Calculated properties

crystal	space group	theory	result
Na2O2	P4/mbm	HSE06	calculated minimum direct energy gap 3.98 eV
KHgScSe3	Cmcm	HSE06	calculated minimum direct energy gap 2.15 eV
Li2P2S6	C2/m	r2SCAN+D4	lowest optical phonon frequency at Γ 16 1/cm; highest zone-centre vibrational frequency including the LO shift 674 1/cm; lowest principal static relative permittivity 5.72
CsCl-type ZrCo	-	r2SCAN	optical transmission window width above the lowest-energy plasmon 0.00 eV; hyperbolic bandwidth 0.00 eV; metric chroma (C*) 5; color coordinate L* 73; a* value 1; b* value -5
MoRuGe	F-43m	r2SCAN	formation enthalpy -0.15 eV/atom
Si6IBr	P2/m	r2SCAN+D4	smallest separation ΔE_min to the next band for near-edge hole states 0.04 eV; effective hole mass mh* along the direction of smallest mass 0.22 m0; effective hole mass mh* along the direction of largest mass 3.55 m0; VB1–VB2 splitting at the VBM 0.11 eV; average in-plane hole effective mass 0.37 m0; magnitude of the exchange splitting of the conduction band edge 0.00 eV
KNa2Bi	Pnma	HSE06	calculated minimum direct energy gap 0.32 eV
elpasolite Cs2AgSbCl6	-	r2SCAN	electron density-of-states effective mass 0.908 m0; smallest principal value of the conduction-band effective mass tensor 0.366 m0; electron effective mass in the heaviest direction 0.366 m0; energy separation to the next conduction band at the CBM 2.08 eV; hole DOS mass 1.316 m0; effective hole mass mh* along the direction of smallest mass 0.479 m0
LiBa4N2F3	C2/m	r2SCAN	nuclear quadrupole resonance (NQR) frequency of lithium-7 0.356 MHz; CQ(⁷Li) 0.712 MHz
TiBCl	P-3m1	r2SCAN+rVV10	lowest optical phonon frequency at Γ 143 1/cm; frequency of the highest optical mode at q = 0 neglecting LO–TO splitting 743 1/cm
YSI	Pmmn	r2SCAN+D4	formation enthalpy -2.10 eV/atom
P2O5	Fdd2	r2SCAN	magnetic moment per atom 0.00 μ_B/atom